Calculated properties

gas-phase abstraction reaction of IrCl(CO)3 with SiCl3 to give Ir(CO)3 and SiCl4
functional: transition-state theory with Eckart tunneling on PBE0-D3(BJ)//ωB97X-D3(BJ)
remark: not checked against measurements; overstated, as the saddle lies below the reactants; strong spin-orbit coupling is left out
base-10 logarithm of the limiting high-pressure rate constant k∞ in cm³ molecule⁻¹ s⁻¹ at 100 °C: -9.7
base-10 logarithm of the limiting high-pressure rate constant k∞ in cm³ molecule⁻¹ s⁻¹ at 200 °C: -10.1
base-10 logarithm of the limiting high-pressure rate constant k∞ in cm³ molecule⁻¹ s⁻¹ at 300 °C: -11.0
base-10 logarithm of the limiting high-pressure rate constant k∞ in cm³ molecule⁻¹ s⁻¹ at 400 °C: -11.7

gas-phase reaction Ru(C2H5)Cp(CO)2 + C6H5OH → Ru(OC6H5)Cp(CO)2 + C2H6, second reactant: a molecular model of a phenolic hydroxyl; surface modeled: an oxidised carbon mask, or a resist
functional: transition-state theory with Eckart tunneling on ωB97M-V//ωB97X-D3(BJ)
remark: not checked against measurements
base-10 logarithm of the limiting high-pressure rate constant k∞ in cm³ molecule⁻¹ s⁻¹ at 100 °C: -34.7
base-10 logarithm of the limiting high-pressure rate constant k∞ in cm³ molecule⁻¹ s⁻¹ at 200 °C: -30.8
base-10 logarithm of the limiting high-pressure rate constant k∞ in cm³ molecule⁻¹ s⁻¹ at 300 °C: -28.2
base-10 logarithm of the limiting high-pressure rate constant k∞ in cm³ molecule⁻¹ s⁻¹ at 400 °C: -26.3

gas-phase reaction BBr3 + HN(CH3)2 → BBr2N(CH3)2 + HBr
functional: transition-state theory with Eckart tunneling on ωB97M-V//ωB97X-D3(BJ)
remark: this method missed its lab check on rates; overstated, as the saddle lies below the reactants
base-10 logarithm of the limiting high-pressure rate constant k∞ in cm³ molecule⁻¹ s⁻¹ at 100 °C: -11.3
base-10 logarithm of the limiting high-pressure rate constant k∞ in cm³ molecule⁻¹ s⁻¹ at 200 °C: -12.1
base-10 logarithm of the limiting high-pressure rate constant k∞ in cm³ molecule⁻¹ s⁻¹ at 300 °C: -12.5
base-10 logarithm of the limiting high-pressure rate constant k∞ in cm³ molecule⁻¹ s⁻¹ at 400 °C: -12.8

gas-phase oxidative addition Rh(hfac)(CO)2 + CH3CH2I → Rh(C2H5)(hfac)I(CO)2, hfac = 1,1,1,5,5,5-hexafluoropentane-2,4-dionate, hfac: hexafluoroacetylacetonate
functional: transition-state theory with Eckart tunneling on PW6B95-D3(BJ)//ωB97X-D3(BJ)
remark: the same calculation in ωB97M-V missed its lab check on rates; may be far slower at low pressure; backside and radical paths weren't searched
base-10 logarithm of the limiting high-pressure rate constant k∞ in cm³ molecule⁻¹ s⁻¹ at 100 °C: -33.2
base-10 logarithm of the limiting high-pressure rate constant k∞ in cm³ molecule⁻¹ s⁻¹ at 200 °C: -29.4
base-10 logarithm of the limiting high-pressure rate constant k∞ in cm³ molecule⁻¹ s⁻¹ at 300 °C: -26.9
base-10 logarithm of the limiting high-pressure rate constant k∞ in cm³ molecule⁻¹ s⁻¹ at 400 °C: -25.1

vapor-phase ligand metathesis of BBr3 with TiCl4 giving BBr2Cl and TiBrCl3
functional: transition-state theory with Eckart tunneling on CCSD(T)//ωB97X-D3(BJ)
remark: not checked against measurements; its basis overbinds saddles with such heavy atoms, so the barrier is probably too low
base-10 logarithm of the limiting high-pressure rate constant k∞ in cm³ molecule⁻¹ s⁻¹ at 100 °C: -19.6
base-10 logarithm of the limiting high-pressure rate constant k∞ in cm³ molecule⁻¹ s⁻¹ at 200 °C: -18.6
base-10 logarithm of the limiting high-pressure rate constant k∞ in cm³ molecule⁻¹ s⁻¹ at 300 °C: -17.9
base-10 logarithm of the limiting high-pressure rate constant k∞ in cm³ molecule⁻¹ s⁻¹ at 400 °C: -17.4

the gas-phase abstraction BCl3 + GeH3 → BCl2 + GeH3Cl
functional: transition-state theory with Eckart tunneling on CCSD(T)//ωB97X-D3(BJ)
remark: this method's rates of abstraction were about tenfold off measurements; its basis overbinds saddles with such heavy atoms, so the barrier is probably too low
base-10 logarithm of the limiting high-pressure rate constant k∞ in cm³ molecule⁻¹ s⁻¹ at 100 °C: -26.8
base-10 logarithm of the limiting high-pressure rate constant k∞ in cm³ molecule⁻¹ s⁻¹ at 200 °C: -23.9
base-10 logarithm of the limiting high-pressure rate constant k∞ in cm³ molecule⁻¹ s⁻¹ at 300 °C: -22.0
base-10 logarithm of the limiting high-pressure rate constant k∞ in cm³ molecule⁻¹ s⁻¹ at 400 °C: -20.6

gas-phase ligand exchange WH2Cp2 + SiH3N(CH3)2 → WH(N(CH3)2)Cp2 + SiH4
functional: transition-state theory with Eckart tunneling on PBE0-D3(BJ)//ωB97X-D3(BJ)
remark: not checked against measurements; part of the path wasn't followed, so the barrier may be higher
base-10 logarithm of the limiting high-pressure rate constant k∞ in cm³ molecule⁻¹ s⁻¹ at 100 °C: -48.4
base-10 logarithm of the limiting high-pressure rate constant k∞ in cm³ molecule⁻¹ s⁻¹ at 200 °C: -41.7
base-10 logarithm of the limiting high-pressure rate constant k∞ in cm³ molecule⁻¹ s⁻¹ at 300 °C: -37.2
base-10 logarithm of the limiting high-pressure rate constant k∞ in cm³ molecule⁻¹ s⁻¹ at 400 °C: -34.0

the gas-phase protolysis WH3F3 + H2 → WH4F2 + HF
functional: transition-state theory with Eckart tunneling on ωB97M-V//ωB97X-D3(BJ)
remark: this method missed its lab check on rates
base-10 logarithm of the limiting high-pressure rate constant k∞ in cm³ molecule⁻¹ s⁻¹ at 100 °C: -28.2
base-10 logarithm of the limiting high-pressure rate constant k∞ in cm³ molecule⁻¹ s⁻¹ at 200 °C: -24.8
base-10 logarithm of the limiting high-pressure rate constant k∞ in cm³ molecule⁻¹ s⁻¹ at 300 °C: -22.6
base-10 logarithm of the limiting high-pressure rate constant k∞ in cm³ molecule⁻¹ s⁻¹ at 400 °C: -21.0

vapor-phase ligand metathesis of TaF5 with In(CH3)3 giving Ta(CH3)F4 and In(CH3)2F
functional: transition-state theory with Eckart tunneling on r2SCAN-D4//ωB97X-D3(BJ)
remark: not checked against measurements; in ωB97M-V at 300 °C it's limited by the products' separation, so only an upper bound; overstated, as the saddle lies below the reactants
base-10 logarithm of the limiting high-pressure rate constant k∞ in cm³ molecule⁻¹ s⁻¹ at 100 °C: -15.5
base-10 logarithm of the limiting high-pressure rate constant k∞ in cm³ molecule⁻¹ s⁻¹ at 200 °C: -14.1
base-10 logarithm of the limiting high-pressure rate constant k∞ in cm³ molecule⁻¹ s⁻¹ at 300 °C: -13.2
base-10 logarithm of the limiting high-pressure rate constant k∞ in cm³ molecule⁻¹ s⁻¹ at 400 °C: -12.6

vapor-phase ligand metathesis of TaHI4 with AlH3 giving TaH2I3 and AlH2I
functional: transition-state theory with Eckart tunneling on CCSD(T)//ωB97X-D3(BJ)
remark: not checked against measurements; in ωB97M-V at 300 °C it's limited by collisions, so only an upper bound; overstated, as the saddle lies below the reactants; its basis overbinds saddles with such heavy atoms, so the barrier is probably too low
base-10 logarithm of the limiting high-pressure rate constant k∞ in cm³ molecule⁻¹ s⁻¹ at 100 °C: -9.4
base-10 logarithm of the limiting high-pressure rate constant k∞ in cm³ molecule⁻¹ s⁻¹ at 200 °C: -9.3
base-10 logarithm of the limiting high-pressure rate constant k∞ in cm³ molecule⁻¹ s⁻¹ at 300 °C: -9.3
base-10 logarithm of the limiting high-pressure rate constant k∞ in cm³ molecule⁻¹ s⁻¹ at 400 °C: -9.3

the gas-phase protolysis In(CH3)(NH2)2 + NH3 → In(NH2)3 + CH4
functional: transition-state theory with Eckart tunneling on PBE0-D3(BJ)//ωB97X-D3(BJ)
remark: the same calculation in ωB97M-V missed its lab check on rates
base-10 logarithm of the limiting high-pressure rate constant k∞ in cm³ molecule⁻¹ s⁻¹ at 100 °C: -26.1
base-10 logarithm of the limiting high-pressure rate constant k∞ in cm³ molecule⁻¹ s⁻¹ at 200 °C: -23.6
base-10 logarithm of the limiting high-pressure rate constant k∞ in cm³ molecule⁻¹ s⁻¹ at 300 °C: -21.9
base-10 logarithm of the limiting high-pressure rate constant k∞ in cm³ molecule⁻¹ s⁻¹ at 400 °C: -20.6

the gas-phase protolysis MoCl4 + HBr → MoBrCl3 + HCl
functional: transition-state theory with Eckart tunneling on ωB97M-V//ωB97X-D3(BJ)
remark: this method missed its lab check on rates
base-10 logarithm of the limiting high-pressure rate constant k∞ in cm³ molecule⁻¹ s⁻¹ at 100 °C: -20.6
base-10 logarithm of the limiting high-pressure rate constant k∞ in cm³ molecule⁻¹ s⁻¹ at 200 °C: -18.9
base-10 logarithm of the limiting high-pressure rate constant k∞ in cm³ molecule⁻¹ s⁻¹ at 300 °C: -17.7
base-10 logarithm of the limiting high-pressure rate constant k∞ in cm³ molecule⁻¹ s⁻¹ at 400 °C: -16.9